Simulation summary

α-cristobalite SiO2(101) with 4.9 single silanols per nm², band of the Si-O stretch of OH bonded to Si (mixed with the bend of OH bonded to Si; motion of the slab's own bonds; 5 modes per cell) at the reacting site before the step O-H* + GaMe3 → O-GaMe2* + CH4, 1.6 nm² cell by r²SCAN+rVV10 (remark: such values missed their lab check in r2SCAN+rVV10) => harmonic wavenumber of the band's lowest mode 891 cm-1, harmonic wavenumber of the band's highest mode 957 cm-1